First-principles data

| formula | symmetry | theory | remark | hole effective mass (harmonic mean over directions) [m0] |
|---|---|---|---|---|
| In₃Sc₂YTeS₅ | Cm | HLE17 | doubtful | 0.721 |
| MgPb₄S₃Se₂ | I4mm | PBEsol | - | 0.234 |
| ordered AgTe₀.₂₅S₁.₇₅ | P1 | OFR2 | doubtful | 0.770 |
| Rb2CaMgSb2 | P-4m2 | AK13 | doubtful | 1.232 |